Calculated properties

PBE+rVV10L gives Cl at the Te position in CdTe (cadmium telluride) (1 in every 16 substituted) (remark: doubtful: it includes the strain energy of another functional's geometry) a substitution energy of 0.14 eV.